Calculated properties

Calculations on C9H6N2O3 (space group P21/c) with r2SCAN+rVV10 yield an electron effective mass m* of 22.00 mₑ.

Calculations on K2PbCoO4 (space group I-4) with r2SCAN+U yield an electron effective mass m* of 0.36 mₑ.

With r2SCAN+rVV10, we obtain for Rb2NaTlP2 (space group Ibam) an electron effective mass m* of 0.27 mₑ.

With r2SCAN+U+rVV10, we obtain for PbInVCl6 (space group P312) an electron effective mass m* of 6.70 mₑ.

With r²SCAN, we obtain for Ba3Ga2TiO8 (space group P-3m1) an electron effective mass m* of 4.30 mₑ.

With r2SCAN+rVV10, we obtain for In(O2)F4 (space group C2/m) an electron effective mass m* of 8.00 mₑ.

With r2SCAN+rVV10, we obtain for ScSe2Br2 (space group P-1) an electron effective mass m* of 3.30 mₑ.

Calculations on Ag5IF4 (space group C2/m) with r²SCAN yield an electron effective mass m* of 0.28 mₑ.

Calculations on TlNpS2F (space group P21/m) with r2SCAN+rVV10 yield an electron effective mass m* of 8.60 mₑ.

With r²SCAN, we obtain for CaZn3F8 (space group Cm) an electron effective mass m* of 0.53 mₑ.

With r²SCAN, we obtain for CuP3O9 (space group P212121) an electron effective mass m* of 14.00 mₑ.

With r²SCAN, we obtain for RbMn(CN)3 (space group P21/c) an electron effective mass m* of 2.30 mₑ.

Calculations on Na4Y3NpS8 (space group R-3m) with r²SCAN yield an electron effective mass m* of 0.52 mₑ.

Calculations on ordered Cs0.25Na0.75HgF3 (space group Im-3) with r²SCAN yield an electron effective mass m* of 0.48 mₑ.

With r2SCAN+U, we obtain for Mg6CoMnO8 (space group P4/mmm) an electron effective mass m* of 47.00 mₑ.

With r2SCAN+U, we obtain for MnGeO4 (space group Cmmm) an electron effective mass m* of 0.49 mₑ.

Calculations on GeHSe (space group Immm) with r2SCAN+rVV10 yield an electron effective mass m* of 0.20 mₑ.

With r²SCAN, we obtain for Li3Tb2TmSe6 (space group C2/m) an electron effective mass m* of 0.44 mₑ.

With r²SCAN, we obtain for Yb(CO3)(OH) (space group P212121) an electron effective mass m* of 40.00 mₑ.

With r2SCAN+rVV10, we obtain for MgAl2Se2S2 (space group R-3m) an electron effective mass m* of 0.43 mₑ.

Calculations on C5H11Cl2NO2PtS (space group P1) with r2SCAN+rVV10 yield an electron effective mass m* of 13.00 mₑ.

Calculations on Li5VO4F (space group Cc) with r2SCAN+U yield an electron effective mass m* of 6.00 mₑ.

Calculations on C3H5N3O4S (space group P-1) with r2SCAN+rVV10 yield an electron effective mass m* of 5.50 mₑ.

With r²SCAN, we obtain for LiInW2O8 (space group C2/c) an electron effective mass m* of 2.40 mₑ.